{"formula": "wurtzite-structure Al0.75Sc0.25N with 4.17% of its cation sites occupied by Y", "case": "unstressed, disorder represented by a single Al34Sc12Y2N48 quasirandom cell", "xc": "r2SCAN+rVV10", "remark": "this method missed its lab check", "in-plane optical dielectric constant (perpendicular to c)": 4.92, "εzz^∞ (z ∥ c)": 5.10}
{"formula": "theta-Al2O3", "case": "fluorine dopant on an oxygen site (F_O), charge 0, spin 1/2, on the O site with 3 Al at a mean 1.79 Å, about Cs symmetry, nucleus: Al with 1 F at 1.81 Å and 5 O at 1.82 to 2.00 Å, 3.51 Å from the atom with the most spin", "xc": "hybrid DFT (HSE06)", "remark": "this charge is never the stable one", "²⁷Al nuclear quadrupole coupling constant (NQCC) [MHz]": 4.31, "electric field gradient asymmetry parameter": 0.39, "N↑ − N↓ in the atom's Voronoi cell [electrons]": 0.009, "Ns↑ − Ns↓ in the atom's PAW sphere [electrons]": 0.004, "net p-electron spin within the atom's projector augmented-wave sphere [electrons]": 0.004, "d-orbital spin population in the atom's PAW sphere [electrons]": 0.002}